Within r2SCAN+rVV10, Fm-3m SrO(100) on Fm-3m BaO(100), fit 2 is found to have an interface separation energy of 0.352 J m⁻², a shortest interatomic distance across the interface of 2.97 Å and a potential step due to the interface dipole of -0.103 eV.
InAs0.9375Sb0.0625/Al0.875Ga0.125Sb, strained to InAs (001) was studied in HSE06 with spin–orbit coupling, where its band offset CBM(Al0.875Ga0.125Sb) − CBM(InAs0.9375Sb0.0625) equals 1.33 eV, its band offset VBM(InAs0.9375Sb0.0625) − VBM(Al0.875Ga0.125Sb) equals -0.188 eV, its calculated band gap of InAs0.9375Sb0.0625 equals 0.212 eV and its calculated band gap of Al0.875Ga0.125Sb equals 1.36 eV.
Within the RPA on formation and cohesion (on r2SCAN's orbitals), tetragonal C10Pa4Y3 (I4/mmm, tetragonal) is found to have an E_f (RPA) of -0.52 eV per atom.
Within r2SCAN, tetragonal O6SnTh4 (I4/mmm, tetragonal) is found to have a density of 9.91 g/cc, an E_compound − E_competing phases of 9 meV atom⁻¹, an E_coh of 7.55 eV per atom and an electronic DOS g(E_F) of 0.06 per eV per atom.
Within r2SCAN+rVV10, dimolybdenum carbide (010) deposited on MgO2H2(0001) (remark: this method failed a lab check: work of separation) is found to have an interface separation energy of 0.739 J m⁻².
Within r2SCAN+rVV10, rhodium(100) deposited on zirconium disilicide (010) is found to have an interface separation energy of 6.36 J m⁻², a shortest interatomic distance across the interface of 2.38 Å and a contact potential difference Φ(Rh) − Φ(ZrSi2) of -0.247 eV.
Within r2SCAN, the cubic MoNTi3 (110) surface (Pm-3m, cubic) is found to have a vacuum work function of 3.33 eV.
Fm-3m NaF(100) on Fm-3m Li2Te(111) was studied in r2SCAN+rVV10, where its interface separation energy equals 0.399 J m⁻², its shortest interatomic distance across the interface equals 1.87 Å and its potential step due to the interface dipole equals -0.591 eV.
Within r2SCAN+rVV10 with HSE06 band edges, CaO2H2(0001) grown on In6WO12(0001) is found to have a band offset VBM(CaO2H2) − VBM(In6WO12) of 0.570 eV and a band offset CBM(CaO2H2) − CBM(In6WO12) of 2.99 eV.
RbLuSe2(0001) grown on RbHoSe2(0001), lattice match 2 was studied in r2SCAN+rVV10 with HSE06 band edges (remark: 4f levels left out), where its band offset VBM(RbLuSe2) − VBM(RbHoSe2) equals 0.0987 eV and its band offset CBM(RbLuSe2) − CBM(RbHoSe2) equals 0.189 eV.
the tantalum carbide (100)/ML phosphorene junction was studied in r2SCAN+rVV10 with HSE06 band edges (remark: this method failed a lab check: a barrier's change between two contacts, against spectra), where its φ_Bn equals 0.140 eV and its φ_Bp equals 1.38 eV.
LuPd(110) deposited on ScPt3(110) was studied in r2SCAN+rVV10, where its interface separation energy equals 4.35 J m⁻², its shortest interatomic distance across the interface equals 2.63 Å and its contact potential difference Φ(LuPd) − Φ(ScPt3) equals -1.37 eV.
two-layer ZrTeSe4 was studied in r2SCAN+rVV10, where its normal stiffness equals 50.3 GPa/nm, its shear-mode force constant per unit area equals 14.5 GPa/nm and its van der Waals gap (nucleus to nucleus) equals 2.99 Å.
orthorhombic Al2Ni5Ti (Cmmm, orthorhombic) was studied in r2SCAN, where its magnetic moment per atom equals 0.00 Bohr magnetons per atom.
P63/mmc GaS(0001) on P-3m1 SnS2(0001) was studied in r2SCAN+rVV10 with HSE06 band edges, where its band offset VBM(GaS) − VBM(SnS2) equals 1.18 eV and its band offset CBM(GaS) − CBM(SnS2) equals 1.17 eV.
Within r2SCAN+rVV10 with HSE06 band edges, magnesium chloride (0001) grown on K2PtS2(011) is found to have a band offset VBM(MgCl2) − VBM(K2PtS2) of -5.30 eV and a band offset CBM(MgCl2) − CBM(K2PtS2) of -0.706 eV.